DFT results

r²SCAN predicts that LaNi4Cd (F-43m) has a net magnetic moment μ of 0.13 μB per atom.

r²SCAN predicts that Ba₃PtTe₂ (Fddd) has a net magnetic moment μ of 0.00 μB per atom.

r²SCAN predicts that SrNb₂Se₄ (P2₁2₁2₁) has a net magnetic moment μ of 0.00 μB per atom.

r2SCAN+U+rVV10 predicts that MgNiO₃ (P3̄1c) has a net magnetic moment μ of 0.00 μB per atom.

r2SCAN0 predicts that Ca₃(BO₃)₂ (R3̄c) has a net magnetic moment μ of 0.00 μB per atom.

HSE06 predicts that LiCe₂AlV₄O₁₆ (C2/m) has a net magnetic moment μ of 0.00 μB per atom.

r²SCAN predicts that Al₂VO₄ (Imma) has a net magnetic moment μ of 0.43 μB per atom.

r²SCAN gives LiBe2AlTe4 (I-42m) a net magnetic moment μ of 0.00 μB per atom.

r²SCAN gives Sr₇EuAg₈(AsO₄)₈ (Cm) (remark: the magnetic order is undecided) a net magnetic moment μ of 0.12 μB per atom.

r²SCAN predicts that Mg3Co4ZnGe3Sb (P4/nmm) has a net magnetic moment μ of 0.00 μB per atom.

HSE06 predicts that Cu₃Al₃Si₅P₈Se₄ (I4̄) has a net magnetic moment μ of 0.00 μB per atom.

r²SCAN gives CrNb₄V₂SiO₂₀ (P4̄) a net magnetic moment μ of 0.00 μB per atom.

r2SCAN+U predicts that Ba7BiCu4Ir4O24 (P1) (remark: the magnetic order is undecided) has a net magnetic moment μ of 0.02 μB per atom.

r²SCAN gives Hf₁₀PdC₈S₄ (P2/m) (remark: the magnetic order is undecided) a net magnetic moment μ of 0.00 μB per atom.

revTPSS gives Pt₄PbSb₃ (P6₃/mmc) a net magnetic moment μ of 0.00 μB per atom.

r2SCAN+rVV10 predicts that Tl₂HgCdInTa₃O₁₄ (C2/m) has a net magnetic moment μ of 0.00 μB per atom.

r²SCAN gives In2Zr6C3S6 (P-31m) a net magnetic moment μ of 0.00 μB per atom.

r²SCAN predicts that Ti₈Hg₆N₅ (P3̄m1) has a net magnetic moment μ of 0.00 μB per atom.

r²SCAN gives K₂TaWO₆ (Fm3̄m) a net magnetic moment μ of 0.00 μB per atom.

r²SCAN predicts that BaAu₄In₄ (P4₂/nmc) has a net magnetic moment μ of 0.00 μB per atom.

r²SCAN predicts that ordered In₀.₅Ga₀.₅N (C222) has a net magnetic moment μ of 0.00 μB per atom.

r2SCAN+rVV10 gives Li6TlLa3Te8 (P-3m1) a net magnetic moment μ of 0.00 μB per atom.

r2SCAN+rVV10 gives K₂PdTe₂ (Immm) a net magnetic moment μ of 0.00 μB per atom.

r²SCAN gives Mg₃Hf₄Co₄Cu₃Sb₇ (Imm2) a net magnetic moment μ of 0.00 μB per atom.

r²SCAN gives W9Al (P4/m) a net magnetic moment μ of 0.00 μB per atom.

r²SCAN gives Ba₂WRe₂O₁₂ (C2/c) a net magnetic moment μ of 0.00 μB per atom.

r²SCAN predicts that Fe₂Co₂GaTe (P6̄) has a net magnetic moment μ of 1.48 μB per atom.

r2SCAN+rVV10 predicts that Ac4GaN5 (Cmc21) has a net magnetic moment μ of 0.00 μB per atom.

r²SCAN predicts that Cs₂TeO₄ (Pnma) has a net magnetic moment μ of 0.00 μB per atom.

r2SCAN+U+rVV10 gives CrOF (P-3) a net magnetic moment μ of 0.00 μB per atom.

HSE06 predicts that LiCu₂PS₄ (I4̄2m) has a net magnetic moment μ of 0.00 μB per atom.

r²SCAN gives Ba2Sr4Cr2Ge3WO18 (P-3m1) a net magnetic moment μ of 0.00 μB per atom.